Simulation summary

We ran GGA-PBE on trigonal RuCoNiSi6 in P3m1 and found that its lattice constant a is 3.860 Å, its lattice constant c is 9.606 Å, its density is 5.187 g/cm³, its mean distance to the nearest neighbour is 2.338 Å, its shortest distance from Ru to its first shell of neighbours is 2.396 Å and its longest distance from Ru to its first shell of neighbours is 2.515 Å.
We ran GGA-PBEsol on rhombohedral LaBiIn2O6 in R32 and found that its lattice constant a is 5.868 Å, its lattice constant c is 13.94 Å, its density is 8.070 g/cm³ and its mean distance to the nearest neighbour is 2.178 Å.
When ZrFeC4 in I4/mmm is calculated with GGA-PBE, the lattice constant a is 7.117 Å and the lattice constant c is 8.497 Å.
We ran r²SCAN on O3-KCrS2 (-1.2% biaxial strain in the (0001) plane) and found that its lattice constant a is 3.604 Å, its lattice constant c is 21.41 Å, its density is 3.210 g/cm³, its mean distance to the nearest neighbour is 2.605 Å, its shortest distance from K to its first shell of neighbours is 3.097 Å and its longest distance from K to its first shell of neighbours is 3.097 Å. In experiments on unstrained KCrS2 (F5_1, R-3m), a = 3.62, c = 21.16 Å.
When monoclinic ordered Al2Se1.5Te1.5 in P2/m is calculated with PBE+D3(BJ), the lattice constant a is 6.630 Å, the lattice constant b is 3.764 Å, the lattice constant c is 9.643 Å, the density is 5.021 g/cm³, the mean distance to the nearest neighbour is 2.573 Å and the β of the conventional cell is 91.12 °.
We ran GGA-PBEsol on tetragonal Ta2O5 in I4/mmm and found that its lattice constant a is 5.252 Å, its lattice constant c is 9.590 Å, its density is 5.548 g/cm³ and its mean distance to the nearest neighbour is 1.909 Å. Experimentally, Ta2O5 (orthorhombic) has a density of 8.02 g/cm³ (theoretical density).
We ran r²SCAN on hexagonal ordered Ge0.5Si0.5O2 in P-6m2 and found that its lattice constant a is 5.420 Å, its lattice constant c is 8.846 Å, its density is 2.431 g/cm³ and its mean distance to the nearest neighbour is 1.631 Å.
When orthorhombic TaNb2VO10 in Amm2 is calculated with GGA-PBEsol, the lattice constant a is 7.010 Å, the lattice constant b is 7.027 Å, the lattice constant c is 9.256 Å, the density is 4.208 g/cm³, the mean distance to the nearest neighbour is 1.813 Å and the shortest distance from O to its first shell of neighbours is 1.720 Å.
When monoclinic MoNbAl4 in P2 (at 2.5 GPa) is calculated with GGA-PBE, the lattice constant a is 4.907 Å, the lattice constant b is 6.888 Å, the lattice constant c is 8.475 Å, the density is 5.161 g/cm³, the mean distance to the nearest neighbour is 2.645 Å and the shortest distance from Mo to its first shell of neighbours is 2.619 Å.
We ran GGA-PBEsol on monoclinic K2PbSnO3 in C2 (+2% biaxial strain in the (001) plane) and found that its lattice constant a is 11.98 Å, its lattice constant b is 8.521 Å, its lattice constant c is 8.387 Å, its density is 4.989 g/cm³, its mean distance to the nearest neighbour is 2.303 Å and its shortest distance from K to its first shell of neighbours is 2.805 Å.
When trigonal Co3Al in P-3m1 (-1% uniaxial strain along [11-20]) is calculated with GGA-PBE, the lattice constant a is 2.594 Å, the lattice constant c is 7.951 Å, the density is 7.356 g/cm³, the mean distance to the nearest neighbour is 2.472 Å, the shortest distance from Al to its first shell of neighbours is 2.508 Å and the longest distance from Al to its first shell of neighbours is 2.594 Å.
When monoclinic GaAl4BN6 in Cm (at 3 GPa) is calculated with GGA-PBE, the lattice constant a is 11.21 Å, the lattice constant b is 3.050 Å, the lattice constant c is 7.178 Å, the density is 3.815 g/cm³, the mean distance to the nearest neighbour is 1.789 Å and the shortest distance from N to its first shell of neighbours is 1.574 Å.
When monoclinic ordered Si1.5Ge0.5C in Cm (-0.75% biaxial strain in the (001) plane) is calculated with r²SCAN, the lattice constant a is 12.01 Å, the lattice constant b is 3.269 Å, the lattice constant c is 8.340 Å, the density is 3.820 g/cm³, the mean distance to the nearest neighbour is 1.973 Å and the shortest distance from Si to its first shell of neighbours is 1.878 Å.
We ran GGA-PBEsol on hexagonal MgS in P63mc (-3% biaxial strain in the (0001) plane) and found that its lattice constant a is 3.881 Å, its lattice constant c is 26.68 Å, its density is 2.151 g/cm³, its mean distance to the nearest neighbour is 2.414 Å, its shortest distance from Mg to its first shell of neighbours is 2.412 Å and its longest distance from Mg to its first shell of neighbours is 2.437 Å. Experiment gives unstrained MgS (cubic, Fm-3m) a density of 2.68 g/cm³ (theoretical density).
We ran GGA-PBE on AlB2-type VB2 in P6/mmm and found that its lattice constant a is 2.997 Å, its lattice constant c is 3.028 Å, its density is 5.117 g/cm³, its mean distance to the nearest neighbour is 1.920 Å, its shortest distance from B to its first shell of neighbours is 1.730 Å and its longest distance from B to its first shell of neighbours is 1.730 Å. Experiment gives it a = 3.006, c = 3.056 Å and a density of 5.07 g/cm³ (hexagonal, theoretical density).
We ran GGA-PBEsol on TaWCo6 in P4/mmm and found that its lattice constant a is 3.568 Å, its lattice constant c is 7.134 Å, its density is 13.13 g/cm³, its mean distance to the nearest neighbour is 2.501 Å, its shortest distance from Ta to its first shell of neighbours is 2.523 Å and its longest distance from Ta to its first shell of neighbours is 2.552 Å.